r²SCAN+rVV10 predicts that hexagonal AlN(11-20) on HfO<sub>2</sub>(010) (Pbca) has a work of separation per unit area of 4.75 J m-2, a smallest cross-interface atomic separation of 1.76 Å and an interface dipole of -0.910 eV. r²SCAN+rVV10 predicts that cubic GaP(110) on tetragonal Ga<sub>2</sub>Te<sub>5</sub>(101) has a work of separation per unit area of 0.914 J m-2, a smallest cross-interface atomic separation of 2.37 Å and an interface dipole of 0.112 eV. r²SCAN+rVV10 predicts that tetragonal KAlF<sub>4</sub>(001) on cubic Bi<sub>12</sub>SiO<sub>20</sub>(100) has a work of separation per unit area of 0.326 J m-2, a smallest cross-interface atomic separation of 2.66 Å and an interface dipole of -0.644 eV. r²SCAN+rVV10 predicts that Fm-3m BaF2(110) on P63/mmc BN(0001), fit 2 has a work of separation per unit area of 0.304 J m-2, a smallest cross-interface atomic separation of 3.06 Å and an interface dipole of 0.152 eV. r²SCAN+rVV10 predicts that cubic LiCl(100) on cubic Ca<sub>2</sub>Ta<sub>2</sub>O<sub>7</sub>(110) has a work of separation per unit area of 0.615 J m-2, a smallest cross-interface atomic separation of 1.92 Å and an interface dipole of 0.335 eV. r²SCAN+rVV10 gives cubic Ca(111) on hexagonal Cr<sub>2</sub>AlC(0001) a work of separation per unit area of 2.37 J m-2, a smallest cross-interface atomic separation of 2.83 Å and a work function difference (Ca minus Cr<sub>2</sub>AlC) of -1.52 eV. r²SCAN+rVV10 predicts that hexagonal BeO(0001)A on monoclinic CaAl<sub>4</sub>O<sub>7</sub>(100), lattice match 2 has a work of separation per unit area of 1.94 J m-2, a smallest cross-interface atomic separation of 1.58 Å and an interface dipole of 1.53 eV. r²SCAN+rVV10 predicts that trigonal HfS<sub>2</sub>(0001) on monoclinic HfSe<sub>3</sub>(001) has a work of separation per unit area of 0.263 J m-2, a smallest cross-interface atomic separation of 3.50 Å and an interface dipole of 0.101 eV.